Q: What does r²SCANh give for a neutral O vacancy (VO) in Zr₃GeO₈ in #121?
A: The change in net magnetic moment per vacancy is 0.00 μ_B.